According to r²SCAN+rVV10, the (110) surface of Na2Ca9Sn3O4 (Cmmm) has a γ_surf of 1.02 J/m2.

At the DFT (r2SCAN) level, the (001) face of FeBe (P4/mmm) shows a γ_surf of 2.50 J/m2.